First-principles data

When an interstitial copper atom (Cu<sub>i</sub>) in MgHg<sub>2</sub>Te<sub>3</sub> (Cc, No. 9) is calculated with a hydrogen-like model (on r2SCAN+rVV10's band mass) (remark: a hydrogen-like estimate), the donor energy level below the bottom of the conduction band is 0.01 eV and the trap depth of the deepest defect level, relative to the nearest band edge is 0.01 eV.
When As on Se's site in rock-salt MgSe (Fm-3m) is calculated with r2SCAN, against HSE06's band edges, the donor energy level below the bottom of the conduction band is 2.10 eV, the E<sub>A</sub> − E<sub>V</sub> is 0.89 eV and the trap depth of the deepest defect level, relative to the nearest band edge is 0.89 eV.
We ran r2SCAN, against HSE06's band edges on an interstitial selenium atom (Se<sub>i</sub>) in La<sub>3</sub>ScO<sub>6</sub> (R-3, No. 148) and found that its donor energy level below the bottom of the conduction band is 3.84 eV, its E<sub>A</sub> − E<sub>V</sub> is 2.77 eV and its trap depth of the deepest defect level, relative to the nearest band edge is 2.77 eV.
We ran r2SCAN, against HSE06's band edges on an interstitial palladium atom (Pd<sub>i</sub>) in kesterite Cu<sub>2</sub>BeSnSe<sub>4</sub> and found that its donor energy level below the bottom of the conduction band is 0.93 eV and its trap depth of the deepest defect level, relative to the nearest band edge is 0.27 eV.